Simulation summary

triclinic HfZr3Sn4O12 [P1]
functional: HSEsol
atomic volume: 13.3 A^3/atom

orthorhombic BaSrTa2O4N2 [Pmma]
functional: r2SCAN+rVV10
atomic volume: 13.4 A^3/atom